Simulation summary

ωB97M-V//PBE0-D3(BJ) gives the gas-phase reaction Cu(acac)2 → Cu(acac) + acac (acac: acetylacetonate) (remark: not checked against measurements) a reaction enthalpy at 298 K of 292.8 kJ/mol.

r²SCAN + SOC + Boltzmann transport with a constant mean free path predicts that LaCu2Sn2 [P4/nmm] (cell and coordinates from the r²SCAN meta-GGA) (remark: not checked against measurements) has a three-axis average of the transverse orbital MR at a field-mean free path product of 100 T nm of 4.0 %, a three-axis average of the transverse orbital MR at a field-mean free path product of 1000 T nm of 71 %, a relative resistivity change from orbital motion in a longitudinal magnetic field, averaged over three axes at Bℓ = 100 T nm of 2.0 % and a relative resistivity change from orbital motion in a longitudinal magnetic field, averaged over three axes at Bℓ = 1000 T nm of 28 %.

HSE06 on r²SCAN+rVV10 geometries gives tetragonal (P42/nmc) HfO2 doped with 6.25 at.% Ti (cation basis) (-3% biaxial strain relative to the polar phase's (001) plane, lowest-energy orientation for this phase, one Hf30Ti2O64 SQS cell) (remark: not checked against measurements; the tetragonal cell is distorted, and is tetragonal only on average) an energy of the highest filled state with respect to the polar Pca2_1 film's, with the anions as the alignment reference of -0.19 eV and a CBO with respect to the polar Pca21 film, aligned at the anions of 0.32 eV.

RPBE//rev-vdW-DF2 predicts that the reaction Al(CH3)Br2* → Al(CH3)Br* + Br* on Al-terminated Al3Ti(110) has a forward activation barrier from the adsorbed reactant of 0.13 eV and an energy of the activated complex relative to the reactant in the gas phase of -0.86 eV.

r²SCAN ΔSCF on r²SCAN+rVV10 geometries gives an Al atom (in AlCl2; bonded to 2 Cl, and to 2 Ru of the surface) of reacted AlCl3 (split into AlCl2 (on Ru) and Cl (on Al and Ru)) on bare (110) face of RuAl (θ = 1.00 nm⁻²) (remark: its lab check passed, but had no case like this; other products may be lower) a binding energy offset of the aluminum 2p3/2 photoemission peak from the substrate's own peak of 1.72 eV, an Al 2p3/2 core-level shift excluding final-state screening, relative to the same line of the substrate of 1.59 eV and a final-state (screening) contribution to the Al 2p3/2 binding energy shift from the substrate line of 0.13 eV.

r²SCAN ΔSCF predicts that an O atom (neighbours Zn at 2.02 Å (which has 4 O), Zn at 2.04 Å (4 O), In at 2.12 Å (5 O), Zn at 2.21 Å (5 O); 2.69 Å from the defect) at an O vacancy (charge +2; the missing O was bonded to 2 In and 1 Zn; nearest metals Zn at 2.1 Å, In at 2.2 Å, In at 2.3 Å, In at 3.3 Å and Zn at 3.5 Å) in amorphous 2:1:3 indium-gallium-zinc oxide (remark: not checked against measurements; a learned potential made the glass; without the cell's charged background, about 0.2 eV higher per unit of positive charge) has a ΔEB(O 1s) with respect to the pristine-film O average of 0.04 eV.

r²SCAN + SOC + Boltzmann transport with a constant mean free path gives NbPS [Immm] (r2SCAN-optimized geometry with lattice parameters a < b < c) (remark: the same calculation in r2SCAN missed its lab check; so anisotropic that a polycrystal's value can lie far from the mean) a Hall carrier concentration nH at 295 K (from the magnitude of the mean RH) of 1.32 ×10²² cm⁻³ and a Hall-effect mobility at 295 K per nm of carrier mean free path of 2.05 cm²/(V s).

PBEsol ΔSCF on r²SCAN geometries gives a F-for-O substitution in monoclinic hafnia [P21/c] (charge -1, on the O site with 3 Hf at 2.04 to 2.14 Å, atom: Hf with 6 O at 2.07 to 2.28 Å and 1 F at 2.24 Å, 2.2 Å from the defect) (remark: such values missed their lab check, which had only other elements; the frozen core may make Hf's shifts 10 to 20% too large; less sure, as charge may have moved towards the hole) a Hf 4f core-level binding energy shift from the defect-free crystal of -1.47 eV.